DFT (PBEsol) run on rhombohedral Hf6InN4 (R-3m) finished: calculated density = 13.18 g/cc, E_compound − E_competing phases = 29 meV/atom, D(EF) = 0.30 per eV per atom